Simulation summary

| Compound | System | Theory | Remark | Result |
|---|---|---|---|---|
| gaseous Zn(CF3) | name: (trifluoromethyl)zinc | PBE0-D3(BJ)//ωB97X-D3(BJ) | not checked against measurements | vertical ionization potential 8.50 eV; adiabatic ionization potential 8.17 eV; vertical electron affinity 1.41 eV; electron affinity (adiabatic) 1.64 eV; vertical electron detachment energy of the anion 1.99 eV |
| gaseous Sb(NH2)2 | name: diamidoantimony | ωB97M-V//ωB97X-D3(BJ) | not checked against measurements | vertical ionization potential 6.94 eV; adiabatic ionization potential 6.43 eV; vertical electron affinity 0.33 eV; electron affinity (adiabatic) 0.92 eV; vertical electron detachment energy of the anion 1.13 eV |
| gaseous Ru(dmae)2 | name: bis(2-dimethylaminoethoxo)ruthenium | r²SCAN-D4//ωB97X-D3(BJ) | not checked against measurements; a ground state's spin is unsure | vertical ionization potential 5.64 eV; adiabatic ionization potential 5.56 eV; electron affinity (adiabatic) 0.29 eV |
| gaseous Br2 | name: bromine | B2GP-PLYP-D3(BJ)//ωB97X-D3(BJ) | - | vertical ionization potential 10.34 eV; adiabatic ionization potential 10.31 eV |
| gaseous TiCl(OH) | name: chloro(hydroxo)titanium | CCSD(T)//ωB97X-D3(BJ) | not checked against measurements | vertical ionization potential 7.71 eV; adiabatic ionization potential 7.47 eV; vertical electron affinity 0.87 eV; electron affinity (adiabatic) 0.90 eV; vertical electron detachment energy of the anion 0.93 eV |
| gaseous ReO2(NH2) | name: amidodioxorhenium | B2GP-PLYP-D3(BJ)//ωB97X-D3(BJ) | not checked against measurements | vertical ionization potential 9.01 eV; adiabatic ionization potential 8.85 eV; vertical electron affinity 0.64 eV; electron affinity (adiabatic) 1.41 eV; vertical electron detachment energy of the anion 2.19 eV |
| gaseous LaCl2I | name: dichloroiodolanthanum | r²SCAN-D4//ωB97X-D3(BJ) | - | vertical ionization potential 9.46 eV |
| gaseous NHtBu | name: tert-butylaminyl radical | B2GP-PLYP-D3(BJ)//ωB97X-D3(BJ) | not checked against measurements | vertical ionization potential 9.86 eV; adiabatic ionisation energy to the rearranged cation 4.92 eV; vertical electron affinity 0.58 eV; vertical electron detachment energy of the anion 0.81 eV |
| gaseous XeF4 | name: xenon tetrafluoride | CCSD(T)//ωB97X-D3(BJ) | not checked against measurements | vertical ionization potential 13.04 eV; adiabatic ionization potential 12.49 eV; vertical electron affinity 1.34 eV; electron affinity (adiabatic) 2.99 eV; vertical electron detachment energy of the anion 4.89 eV |
| gaseous TiCpBr3 | name: tribromo(cyclopentadienyl)titanium | r²SCAN-D4//ωB97X-D3(BJ) | not checked against measurements | vertical ionization potential 8.91 eV; adiabatic ionization potential 9.14 eV; vertical electron affinity 1.61 eV; electron affinity (adiabatic) 2.09 eV; vertical electron detachment energy of the anion 2.25 eV |
| gaseous CH2OH | name: hydroxymethyl radical | B2GP-PLYP-D3(BJ)//ωB97X-D3(BJ) | not checked against measurements | vertical ionization potential 8.04 eV |
| gaseous Zn(SiH3) | name: (silyl)zinc | r²SCAN-D4//ωB97X-D3(BJ) | not checked against measurements | vertical ionization potential 7.28 eV; adiabatic ionization potential 7.04 eV; vertical electron affinity 0.92 eV; electron affinity (adiabatic) 1.21 eV; vertical electron detachment energy of the anion 1.47 eV |
| gaseous Hf(EtCp)(NMe2) | name: (dimethylamido)(ethylcyclopentadienyl)hafnium | r²SCAN-D4//ωB97X-D3(BJ) | not checked against measurements | vertical ionization potential 5.99 eV; adiabatic ionisation energy to the rearranged cation 4.92 eV; vertical electron affinity 0.32 eV; electron affinity (adiabatic) 0.37 eV; vertical electron detachment energy of the anion 0.36 eV |
| gaseous TiCl2Br2 | name: dibromodichlorotitanium | r²SCAN-D4//ωB97X-D3(BJ) | - | vertical ionization potential 10.47 eV |
| gaseous MoO3 | name: molybdenum trioxide | ωB97M-V//ωB97X-D3(BJ) | not checked against measurements | vertical ionization potential 11.51 eV; vertical electron affinity 3.01 eV; electron affinity (adiabatic) 3.24 eV; vertical electron detachment energy of the anion 3.43 eV |
| gaseous SOCl2 | name: thionyl chloride | r²SCAN-D4//ωB97X-D3(BJ) | not checked against measurements | vertical ionization potential 10.94 eV; adiabatic ionization potential 10.54 eV; vertical electron affinity 0.53 eV; vertical electron detachment energy of the anion 4.16 eV |
| gaseous ReO2F | name: fluorodioxorhenium | ωB97M-V//ωB97X-D3(BJ) | not checked against measurements | vertical ionization potential 10.45 eV; adiabatic ionization potential 10.29 eV; vertical electron affinity 1.92 eV; electron affinity (adiabatic) 2.25 eV |
| gaseous SiCl2I | name: dichloroiodosilyl radical | ωB97M-V//ωB97X-D3(BJ) | not checked against measurements | vertical ionization potential 8.58 eV; vertical electron affinity 2.14 eV; electron affinity (adiabatic) 3.17 eV; vertical electron detachment energy of the anion 3.77 eV |
| gaseous YMe2 | name: dimethylyttrium | ωB97M-V//ωB97X-D3(BJ) | not checked against measurements | vertical ionization potential 5.75 eV; adiabatic ionization potential 5.68 eV; vertical electron affinity 0.84 eV; electron affinity (adiabatic) 0.90 eV; vertical electron detachment energy of the anion 0.89 eV |
| gaseous ZnS | name: zinc monosulfide | PBE0-D3(BJ)//ωB97X-D3(BJ) | not checked against measurements | vertical ionization potential 8.59 eV; adiabatic ionization potential 8.54 eV; vertical electron affinity 2.34 eV; vertical electron detachment energy of the anion 2.43 eV |
| gaseous FeCl(CO) | name: carbonylchloroiron | r²SCAN-D4//ωB97X-D3(BJ) | not checked against measurements | vertical ionization potential 8.94 eV; adiabatic ionization potential 8.58 eV; vertical electron affinity 1.29 eV; electron affinity (adiabatic) 1.46 eV; vertical electron detachment energy of the anion 1.55 eV |
| gaseous HNC | name: hydrogen isocyanide | B2GP-PLYP-D3(BJ)//ωB97X-D3(BJ) | - | vertical ionization potential 12.11 eV; adiabatic ionization potential 12.03 eV |
| gaseous RuOCl4 | name: tetrachlorooxoruthenium | CCSD(T)//ωB97X-D3(BJ) | not checked against measurements | vertical ionization potential 10.66 eV; adiabatic ionisation energy to the rearranged cation 10.41 eV; vertical electron affinity 3.69 eV; electron affinity (adiabatic) 4.44 eV; vertical electron detachment energy of the anion 4.71 eV |
| gaseous AlH(NEt2) | name: (diethylamido)hydridoaluminium | PBE0-D3(BJ)//ωB97X-D3(BJ) | not checked against measurements | vertical ionization potential 7.31 eV; adiabatic ionization potential 6.12 eV; vertical electron affinity 0.49 eV; electron affinity (adiabatic) 0.99 eV; vertical electron detachment energy of the anion 1.27 eV |